DFT results

unterminated amorphous Al₂O₃, one impact of a neutral 50 eV Ar atom, incident along the normal, aimed at a point 0.1 Å from the highest Al atom, on a line that passes 0.10 Å from Al 0.5 Å below the top and 1.69 Å from O at the top, slab at 0 K, at the moment of the greatest force on the projectile / r2SCAN+rVV10 on r2SCAN geometries (remark: not checked against measurements; one trajectory, not a mean; a learned potential made the glass) / potential energy relative to the slab at rest and the projectile at infinity 24.26 eV
fluorinated monoclinic HfO₂ (1̄11) with 18.3 fluorine atoms per square nanometre, after 2.3 replacements per square nanometre of an O atom by 2 fluorine atoms, one impact of a neutral 25 eV Ar atom, incident along the surface normal, on a trajectory passing 1.32 Å from the F atom 1.0 Å above the top and 0.56 Å from the Hf atom 0.5 Å below the top, substrate at 0 K, at the moment of maximum force on the projectile / PBEsol on r2SCAN geometries (remark: not checked against measurements; one trajectory, not a mean) / potential energy relative to the slab at rest and the projectile at infinity 10.77 eV
β-Si₃N₄ (0001) face with 6.0 F/nm² plus 6.0 NH/nm², one impact of a neutral 50 eV Ar atom, incident along the surface normal, on a trajectory passing 0.15 Å from the H atom 0.7 Å above the top and 0.52 Å from the N atom 0.2 Å below the top, substrate at 0 K, at the moment of maximum force on the projectile / PBEsol on r2SCAN geometries (remark: not checked against measurements; one trajectory, not a mean) / potential energy relative to the slab at rest and the projectile at infinity 11.05 eV